Calculations on an O atom (neighbours In at 2.10 Å (which has 5 O), In at 2.12 Å (5 O), In at 2.13 Å (5 O); 2.85 Å from the defect) at an O vacancy (charge +2; the missing O was bonded to 1 In, 1 Ga and 1 Zn; nearest metals Zn at 2.3 Å, In at 2.6 Å, Ga at 2.7 Å, Zn at 3.2 Å and In at 3.4 Å) in non-crystalline InGaZnO₄ (spectrum broadened by 1 eV, photon energies calibrated using the experimental ZnO peak) with LAK with a full core hole on r²SCAN geometries (remark: such values missed their lab check; a learned potential made the glass) yield an onset of the O K-edge absorption (where the cross-section reaches 0.25 Mb) of 531.16 eV, a centroid of the O K-edge absorption (over 528 to 548 eV) of 538.28 eV, a peak energy of the O K-edge absorption (1st of 3 peaks) of 532.7 eV, a peak energy of the O K-edge absorption (2nd of 3 peaks) of 539.8 eV and a peak energy of the O K-edge absorption (3rd of 3 peaks) of 543.0 eV.

With r²SCAN with a full core hole, we obtain for an O atom (neighbours Zn at 2.08 Å (which has 5 O), Zn at 2.09 Å (5 O), In at 2.10 Å (5 O), In at 2.12 Å (5 O)) in amorphous indium zinc oxide with an atomic In:Zn ratio of 1:3 (defect-free, melt-quenched sample 2, broadened by 1 eV, energy scale aligned to the experimental peak of ZnO) (remark: such values missed their lab check; a learned potential made the glass) an onset of the O K-edge absorption (where the cross-section reaches 0.25 Mb) of 531.15 eV, a centroid of the O K-edge absorption (over 528 to 548 eV) of 538.60 eV, a peak energy of the O K-edge absorption (1st of 2 peaks) of 532.4 eV and a peak energy of the O K-edge absorption (2nd of 2 peaks) of 539.3 eV.

With r²SCAN with half a core hole, we obtain for an O atom (neighbours Ga at 2.01 Å (which has 5 O), In at 2.18 Å (6 O), In at 2.18 Å (5 O), In at 2.19 Å (6 O); 3.07 Å from the defect) at an O vacancy (charge +2; the missing O was bonded to 3 In and 1 Ga; nearest metals Ga at 1.9 Å, In at 2.3 Å, In at 2.5 Å, In at 2.5 Å and In at 3.4 Å) in amorphous In-Ga oxide (In:Ga = 3:1) (1 eV broadening, energy scale calibrated to ZnO's measured peak) (remark: such values missed their lab check; a learned potential made the glass; includes a lasting rearrangement of the glass) an onset of the O K-edge absorption (where the cross-section reaches 0.25 Mb) of 531.83 eV, a centroid of the O K-edge absorption (over 528 to 548 eV) of 538.74 eV, a peak energy of the O K-edge absorption (1st of 2 peaks) of 534.0 eV and a peak energy of the O K-edge absorption (2nd of 2 peaks) of 539.5 eV.

With LAK with a full core hole on r²SCAN geometries, we obtain for the O atom (of those within 4 Å) whose 1s level changes most at an O vacancy (charge 0) in amorphous In-Ga-Zn-O (In:Ga:Zn = 3:1:2) (remark: such values missed their lab check; a learned potential made the glass; some sites may ionize in a larger cell; some sites include a lasting rearrangement of the glass) an onset of the O K-edge absorption (where the cross-section reaches 0.25 Mb, with 1 eV broadening, calibrated to ZnO's measured peak, mean over 14 sites) of 531.63 eV, an onset of the O K-edge absorption (where the cross-section reaches 0.25 Mb, with 1 eV broadening, calibrated to ZnO's measured peak, lowest of 14 sites) of 530.88 eV, an onset of the O K-edge absorption (where the cross-section reaches 0.25 Mb, with 1 eV broadening, calibrated to ZnO's measured peak, highest of 14 sites) of 532.52 eV, a scatter (1σ) of the onset of the O K-edge absorption (over 14 sites) of 0.41 eV, a centroid of the O K-edge absorption (over 528 to 548 eV, with 1 eV broadening, calibrated to ZnO's measured peak, mean over 14 sites) of 538.47 eV and a centroid of the O K-edge absorption (over 528 to 548 eV, with 1 eV broadening, calibrated to ZnO's measured peak, lowest of 14 sites) of 538.12 eV.

With LAK with a full core hole on r²SCAN geometries, we obtain for an O atom (neighbours In at 2.15 Å (which has 6 O), In at 2.17 Å (5 O), In at 2.26 Å (6 O), In at 2.42 Å (6 O)) in amorphous In-Ga-Zn-O (In:Ga:Zn = 10:1:1) (defect-free, melt-quenched sample 3, broadened by 1 eV, energy scale aligned to the experimental peak of ZnO) (remark: such values missed their lab check; a learned potential made the glass) an onset of the O K-edge absorption (where the cross-section reaches 0.25 Mb) of 531.33 eV, a centroid of the O K-edge absorption (over 528 to 548 eV) of 537.89 eV, a peak energy of the O K-edge absorption (1st of 4 peaks) of 533.3 eV, a peak energy of the O K-edge absorption (2nd of 4 peaks) of 537.8 eV, a peak energy of the O K-edge absorption (3rd of 4 peaks) of 541.4 eV and a peak energy of the O K-edge absorption (4th of 4 peaks) of 544.8 eV.

Calculations on a random O atom in amorphous In-Ga-Zn-O (In:Ga:Zn = 2:1:2) (defect-free) with r²SCAN with half a core hole (remark: such values missed their lab check; a learned potential made the glass) yield an onset of the O K-edge absorption (where the cross-section reaches 0.25 Mb, with 1 eV broadening, calibrated to ZnO's measured peak, mean over the 5 sites where it's bonded to 2 In and 2 Zn) of 531.72 eV, an onset of the O K-edge absorption (where the cross-section reaches 0.25 Mb, with 1 eV broadening, calibrated to ZnO's measured peak, mean over the 4 sites where it's bonded to 3 In and 1 Zn) of 531.39 eV, an onset of the O K-edge absorption (where the cross-section reaches 0.25 Mb, with 1 eV broadening, calibrated to ZnO's measured peak, mean over the 4 sites where it's bonded to 1 In, 1 Ga and 1 Zn) of 531.92 eV, a centroid of the O K-edge absorption (over 528 to 548 eV, with 1 eV broadening, calibrated to ZnO's measured peak, mean over 32 sites) of 538.71 eV, a centroid of the O K-edge absorption (over 528 to 548 eV, with 1 eV broadening, calibrated to ZnO's measured peak, lowest of 32 sites) of 538.08 eV and a centroid of the O K-edge absorption (over 528 to 548 eV, with 1 eV broadening, calibrated to ZnO's measured peak, highest of 32 sites) of 539.42 eV.

With r²SCAN with half a core hole, we obtain for an O atom (neighbours Ga at 1.94 Å (which has 4 O), Ga at 1.94 Å (4 O), Zn at 2.11 Å (4 O), In at 2.24 Å (5 O); 3.72 Å from the defect) at an O vacancy (charge +2; the missing O was bonded to 2 In, 1 Ga and 1 Zn; nearest metals Ga at 2.1 Å, In at 2.3 Å, Zn at 2.5 Å, In at 2.7 Å and Ga at 3.6 Å) in amorphous In-Ga-Zn oxide (In:Ga:Zn = 1:3:2) (1 eV broadening, energy scale calibrated to ZnO's measured peak) (remark: such values missed their lab check; a learned potential made the glass; includes a lasting rearrangement of the glass) an onset of the O K-edge absorption (where the cross-section reaches 0.25 Mb) of 532.78 eV, a centroid of the O K-edge absorption (over 528 to 548 eV) of 538.91 eV, a peak energy of the O K-edge absorption (1st of 3 peaks) of 535.4 eV, a peak energy of the O K-edge absorption (2nd of 3 peaks) of 537.9 eV and a peak energy of the O K-edge absorption (3rd of 3 peaks) of 545.5 eV.

Calculations on an O atom (neighbours In at 2.24 Å (which has 6 O), In at 2.28 Å (5 O), In at 2.32 Å (6 O), Zn at 2.32 Å (5 O), In at 2.38 Å (6 O)) in amorphous In-Ga-Zn-O (In:Ga:Zn = 3:1:1) (defect-free, melt-quenched sample 3, broadened by 1 eV, energy scale aligned to the experimental peak of ZnO) with r²SCAN with a full core hole (remark: such values missed their lab check; a learned potential made the glass) yield an onset of the O K-edge absorption (where the cross-section reaches 0.25 Mb) of 531.21 eV, a centroid of the O K-edge absorption (over 528 to 548 eV) of 537.89 eV, a peak energy of the O K-edge absorption (1st of 2 peaks) of 533.1 eV and a peak energy of the O K-edge absorption (2nd of 2 peaks) of 538.7 eV.

With LAK with a full core hole on r²SCAN geometries, we obtain for an O atom (neighbours Ga at 1.85 Å (which has 4 O), In at 2.08 Å (5 O), In at 2.19 Å (4 O); 3.57 Å from the defect) at an O vacancy (charge 0; the missing O was bonded to 1 In, 1 Ga and 2 Zn; nearest metals Zn at 1.6 Å, In at 1.9 Å, Zn at 2.3 Å, Ga at 2.5 Å and Zn at 3.2 Å) in amorphous In-Ga-Zn-O (In:Ga:Zn = 1:1:2) (spectrum broadened by 1 eV, photon energies calibrated using the experimental ZnO peak) (remark: such values missed their lab check; a learned potential made the glass; it may ionize in a larger cell; includes a lasting rearrangement of the glass) an onset of the O K-edge absorption (where the cross-section reaches 0.25 Mb) of 531.64 eV, a centroid of the O K-edge absorption (over 528 to 548 eV) of 538.15 eV, a peak energy of the O K-edge absorption (1st of 3 peaks) of 533.9 eV, a peak energy of the O K-edge absorption (2nd of 3 peaks) of 537.2 eV and a peak energy of the O K-edge absorption (3rd of 3 peaks) of 543.6 eV.

With LAK with a full core hole on r²SCAN geometries, we obtain for an O atom (neighbours Ga at 1.82 Å (which has 4 O), Zn at 2.01 Å (5 O), In at 2.10 Å (6 O)) in amorphous In-Ga-Zn-O (In:Ga:Zn = 1:2:1) (defect-free, melt-quenched sample 3, broadened by 1 eV, energy scale aligned to the experimental peak of ZnO) (remark: such values missed their lab check; a learned potential made the glass) an onset of the O K-edge absorption (where the cross-section reaches 0.25 Mb) of 531.89 eV, a centroid of the O K-edge absorption (over 528 to 548 eV) of 538.58 eV, a peak energy of the O K-edge absorption (1st of 3 peaks) of 533.3 eV, a peak energy of the O K-edge absorption (2nd of 3 peaks) of 536.0 eV and a peak energy of the O K-edge absorption (3rd of 3 peaks) of 538.2 eV.

With LAK with a full core hole on r²SCAN geometries, we obtain for an O atom (neighbours Ga at 1.93 Å (which has 4 O), Zn at 1.96 Å (3 O), Zn at 1.97 Å (4 O), In at 2.25 Å (6 O); 2.26 Å from the defect) at an O vacancy (charge 0; the missing O was bonded to 2 In, 1 Ga and 1 Zn; nearest metals Zn at 1.8 Å, In at 1.8 Å, Ga at 2.3 Å, In at 2.6 Å and Zn at 3.3 Å) in amorphous In-Ga-Zn-O (In:Ga:Zn = 1:3:6) (spectrum broadened by 1 eV, photon energies calibrated using the experimental ZnO peak) (remark: such values missed their lab check; a learned potential made the glass; it may ionize in a larger cell) an onset of the O K-edge absorption (where the cross-section reaches 0.25 Mb) of 532.07 eV, a centroid of the O K-edge absorption (over 528 to 548 eV) of 538.68 eV, a peak energy of the O K-edge absorption (1st of 4 peaks) of 534.7 eV, a peak energy of the O K-edge absorption (2nd of 4 peaks) of 538.1 eV, a peak energy of the O K-edge absorption (3rd of 4 peaks) of 541.8 eV and a peak energy of the O K-edge absorption (4th of 4 peaks) of 546.0 eV.

With r²SCAN with a full core hole, we obtain for an O atom (neighbours Ga at 1.86 Å (which has 4 O), In at 2.11 Å (5 O), In at 2.17 Å (5 O)) in amorphous In-Ga oxide (In:Ga = 1:1) (defect-free, quenched sample 2, 1 eV broadening, energy scale calibrated to ZnO's measured peak) (remark: such values missed their lab check; a learned potential made the glass) an onset of the O K-edge absorption (where the cross-section reaches 0.25 Mb) of 531.76 eV, a centroid of the O K-edge absorption (over 528 to 548 eV) of 538.22 eV, a peak energy of the O K-edge absorption (1st of 3 peaks) of 533.7 eV, a peak energy of the O K-edge absorption (2nd of 3 peaks) of 537.4 eV and a peak energy of the O K-edge absorption (3rd of 3 peaks) of 545.0 eV.